Calculated properties

An O atom (neighbours Zn at 2.04 Å (which has 4 O), In at 2.16 Å (5 O), In at 2.25 Å (5 O), In at 2.27 Å (6 O); 2.88 Å from the defect) at an O vacancy (charge 0; the missing O was bonded to 2 In and 2 Ga; nearest metals Ga at 1.5 Å, Ga at 1.9 Å, In at 2.4 Å, In at 2.5 Å and Zn at 3.5 Å) in a-In–Ga–Zn–O with cation ratio In:Ga:Zn = 4:2:3 was studied in r²SCAN with a full core hole (remark: such values missed their lab check; a learned potential made the glass; it may ionize in a larger cell), where its defect-induced shift of the same atom's O K-edge onset equals -0.12 eV and its change in oxygen K-edge X-ray absorption centroid energy from that of the same atom without the defect equals -0.11 eV.

An O atom (neighbours Ga at 1.84 Å (which has 4 O), Zn at 1.92 Å (4 O), In at 2.17 Å (6 O), In at 2.59 Å (5 O); 2.63 Å from the defect) at an O vacancy (charge 0; the missing O was bonded to 2 In and 1 Ga; nearest metals In at 1.6 Å, In at 1.8 Å, In at 2.7 Å, Ga at 2.8 Å and Ga at 3.4 Å) in amorphous In-Ga-Zn oxide (In:Ga:Zn = 2:1:1) was studied in r²SCAN with a full core hole (remark: such values missed their lab check; a learned potential made the glass), where its defect-induced shift of the same atom's O K-edge onset equals -0.11 eV and its change in oxygen K-edge X-ray absorption centroid energy from that of the same atom without the defect equals -0.20 eV.

An O atom (of a hydroxyl; neighbours Ga at 1.89 Å (which has 4 O), Zn at 2.03 Å (4 O); H at 0.984 Å; 0.98 Å from the defect) at interstitial H (charge +1; as a hydroxyl; nearest metals Ga at 2.3 Å, Ga at 2.4 Å, Zn at 2.6 Å, Zn at 2.6 Å and Ga at 2.9 Å) in non-crystalline InGaZnO4 was studied in r²SCAN with a full core hole (remark: such values missed their lab check; a learned potential made the glass), where its defect-induced shift of the same atom's O K-edge onset equals 1.52 eV and its change in oxygen K-edge X-ray absorption centroid energy from that of the same atom without the defect equals 0.68 eV.

Within LAK with a full core hole on r²SCAN geometries, an O atom (of a hydroxyl; neighbours Zn at 2.03 Å (which has 4 O), In at 2.36 Å (6 O), In at 2.39 Å (6 O); H at 0.969 Å; 0.97 Å from the defect) at interstitial H (charge +1; as a hydroxyl; nearest metals Zn at 2.4 Å, In at 2.7 Å, Ga at 2.8 Å, In at 2.8 Å and Zn at 3.0 Å) in amorphous In-Ga-Zn oxide (In:Ga:Zn = 5:1:3) (remark: such values missed their lab check; a learned potential made the glass) is found to have a defect-induced shift of the same atom's O K-edge onset of 1.65 eV and a change in oxygen K-edge X-ray absorption centroid energy from that of the same atom without the defect of 0.31 eV.

An O atom (of a hydroxyl; neighbours Ga at 1.91 Å (which has 4 O), Zn at 1.92 Å (4 O); H at 0.988 Å; 0.99 Å from the defect) at interstitial H (charge +1; as a hydroxyl; nearest metals Zn at 2.2 Å, Ga at 2.5 Å, Ga at 2.8 Å, Zn at 2.8 Å and In at 3.0 Å) in a-In–Ga–Zn–O with cation ratio In:Ga:Zn = 3:1:2 was studied in r²SCAN with a full core hole (remark: such values missed their lab check; a learned potential made the glass), where its defect-induced shift of the same atom's O K-edge onset equals 0.89 eV and its change in oxygen K-edge X-ray absorption centroid energy from that of the same atom without the defect equals 0.74 eV.

Within r²SCAN with half a core hole, an O atom (neighbours Ga at 1.87 Å (which has 4 O), Ga at 1.88 Å (5 O), Ga at 1.89 Å (4 O); 2.4 Å from the defect) at an O vacancy (charge 0; the missing O was bonded to 4 Ga; nearest metals Ga at 1.5 Å, Ga at 1.8 Å, Ga at 2.3 Å, Ga at 2.3 Å and Ga at 3.4 Å) in amorphous Ga2O3 (remark: such values missed their lab check; a learned potential made the glass) is found to have a defect-induced shift of the same atom's O K-edge onset of -0.09 eV and a change in oxygen K-edge X-ray absorption centroid energy from that of the same atom without the defect of -0.31 eV.

An O atom (of a hydroxyl; neighbours Ga at 1.89 Å (which has 4 O), In at 2.17 Å (6 O); H at 0.994 Å; 0.99 Å from the defect) at interstitial H (charge +1; as a hydroxyl; nearest metals Ga at 2.4 Å, In at 2.5 Å, Ga at 2.7 Å, Ga at 2.8 Å and In at 3.2 Å) in a-In–Ga–Zn–O with cation ratio In:Ga:Zn = 2:2:1 was studied in LAK with a full core hole on r²SCAN geometries (remark: such values missed their lab check; a learned potential made the glass), where its defect-induced shift of the same atom's O K-edge onset equals 1.54 eV and its change in oxygen K-edge X-ray absorption centroid energy from that of the same atom without the defect equals 1.02 eV.

An O atom (neighbours Zn at 1.95 Å (which has 4 O), Zn at 2.07 Å (4 O), Zn at 2.08 Å (4 O), In at 2.11 Å (5 O); 2.44 Å from the defect) at an O vacancy (charge 0; the missing O was bonded to 3 In and 1 Zn; nearest metals In at 2.0 Å, In at 2.0 Å, In at 2.7 Å, Zn at 2.7 Å and Zn at 2.9 Å) in amorphous In-Zn mixed oxide with a molar In-to-Zn ratio of 1:3 was studied in LAK with a full core hole on r²SCAN geometries (remark: such values missed their lab check; a learned potential made the glass; it may ionize in a larger cell), where its defect-induced shift of the same atom's O K-edge onset equals -0.12 eV and its change in oxygen K-edge X-ray absorption centroid energy from that of the same atom without the defect equals -0.34 eV.

An O atom (neighbours Ga at 1.85 Å (which has 4 O), Zn at 2.03 Å (4 O), In at 2.13 Å (5 O); 3.26 Å from the defect) at an O vacancy (charge +2; the missing O was bonded to 3 In; nearest metals In at 2.3 Å, In at 2.5 Å, In at 3.0 Å, In at 3.2 Å and In at 3.3 Å) in amorphous In-Ga-Zn oxide (In:Ga:Zn = 5:1:6) was studied in r²SCAN with half a core hole (remark: such values missed their lab check; a learned potential made the glass; includes a lasting rearrangement of the glass), where its defect-induced shift of the same atom's O K-edge onset equals -0.53 eV and its change in oxygen K-edge X-ray absorption centroid energy from that of the same atom without the defect equals 0.27 eV.

Within r²SCAN with a full core hole, an O atom (of a hydroxyl; neighbours In at 2.12 Å (which has 5 O), In at 2.31 Å (6 O); H at 0.979 Å; 0.98 Å from the defect) at interstitial H (charge +1; as a hydroxyl; nearest metals In at 2.5 Å, Ga at 2.6 Å, In at 2.7 Å, In at 2.7 Å and In at 2.8 Å) in a-In–Ga–Zn–O with cation ratio In:Ga:Zn = 3:1:1 (remark: such values missed their lab check; a learned potential made the glass) is found to have a defect-induced shift of the same atom's O K-edge onset of 2.12 eV and a change in oxygen K-edge X-ray absorption centroid energy from that of the same atom without the defect of 1.11 eV.

An O atom (neighbours Ga at 1.82 Å (which has 4 O), Ga at 1.87 Å (5 O), Zn at 2.01 Å (5 O); 3.31 Å from the defect) at an O vacancy (charge +2; the missing O was bonded to 1 In, 1 Ga and 1 Zn; nearest metals In at 2.4 Å, Zn at 2.4 Å, Ga at 3.2 Å, Ga at 3.3 Å and In at 3.4 Å) in a-In–Ga–Zn–O with cation ratio In:Ga:Zn = 1:3:2 was studied in r²SCAN with half a core hole (remark: such values missed their lab check; a learned potential made the glass; includes a lasting rearrangement of the glass), where its defect-induced shift of the same atom's O K-edge onset equals -0.53 eV and its change in oxygen K-edge X-ray absorption centroid energy from that of the same atom without the defect equals 0.14 eV.

Within r²SCAN with a full core hole, an O atom (neighbours Ga at 1.84 Å (which has 4 O), Ga at 1.92 Å (4 O), Zn at 2.03 Å (4 O); 2.14 Å from the defect) at an O vacancy (charge 0; the missing O was bonded to 1 In, 2 Ga and 1 Zn; nearest metals Ga at 1.6 Å, In at 1.7 Å, Ga at 2.1 Å, Zn at 2.5 Å and Zn at 3.6 Å) in a-In–Ga–Zn–O with cation ratio In:Ga:Zn = 1:2:1 (remark: such values missed their lab check; a learned potential made the glass) is found to have a defect-induced shift of the same atom's O K-edge onset of -0.23 eV and a change in oxygen K-edge X-ray absorption centroid energy from that of the same atom without the defect of -0.24 eV.

An O atom (of a hydroxyl; neighbours Ga at 1.92 Å (which has 4 O), Zn at 2.09 Å (4 O), Zn at 2.14 Å (4 O); H at 1.004 Å; 1.0 Å from the defect) at interstitial H (charge +1; as a hydroxyl; nearest metals Ga at 2.5 Å, Zn at 2.5 Å, Zn at 2.5 Å, Zn at 2.6 Å and Zn at 2.9 Å) in a-In–Ga–Zn–O with cation ratio In:Ga:Zn = 1:1:4 was studied in r²SCAN with a full core hole (remark: such values missed their lab check; a learned potential made the glass), where its defect-induced shift of the same atom's O K-edge onset equals 1.91 eV and its change in oxygen K-edge X-ray absorption centroid energy from that of the same atom without the defect equals 0.79 eV.

An O atom (neighbours Ga at 1.96 Å (which has 4 O), In at 2.11 Å (5 O), In at 2.16 Å (5 O), In at 2.65 Å (6 O); 1.96 Å from the defect) at an O vacancy (charge +2; the missing O was bonded to 3 In and 1 Ga; nearest metals In at 2.2 Å, In at 2.3 Å, In at 2.4 Å, Ga at 2.4 Å and In at 3.1 Å) in a-In–Ga–Zn–O with cation ratio In:Ga:Zn = 4:1:1 was studied in LAK with a full core hole on r²SCAN geometries (remark: such values missed their lab check; a learned potential made the glass), where its defect-induced shift of the same atom's O K-edge onset equals -0.44 eV and its change in oxygen K-edge X-ray absorption centroid energy from that of the same atom without the defect equals -0.40 eV.

Within r²SCAN with half a core hole, an O atom (neighbours Ga at 1.82 Å (which has 4 O), Zn at 1.95 Å (4 O), Zn at 1.99 Å (4 O); 2.77 Å from the defect) at an O vacancy (charge +2; the missing O was bonded to 1 In, 2 Ga and 1 Zn; nearest metals Zn at 2.3 Å, In at 2.6 Å, Ga at 2.8 Å, Ga at 2.9 Å and Ga at 3.1 Å) in a-In–Ga–Zn–O with cation ratio In:Ga:Zn = 1:3:6 (remark: such values missed their lab check; a learned potential made the glass) is found to have a defect-induced shift of the same atom's O K-edge onset of -0.40 eV and a change in oxygen K-edge X-ray absorption centroid energy from that of the same atom without the defect of -0.40 eV.

An O atom (neighbours Ga at 1.87 Å (which has 5 O), Ga at 1.89 Å (5 O), In at 2.07 Å (5 O); 3.64 Å from the defect) at an O vacancy (charge +2; the missing O was bonded to 3 In; nearest metals In at 1.9 Å, In at 2.3 Å, In at 2.4 Å, In at 3.1 Å and Ga at 3.2 Å) in amorphous In-Ga oxide (In:Ga = 1:1) was studied in r²SCAN with half a core hole (remark: such values missed their lab check; a learned potential made the glass), where its defect-induced shift of the same atom's O K-edge onset equals -1.09 eV and its change in oxygen K-edge X-ray absorption centroid energy from that of the same atom without the defect equals 0.23 eV.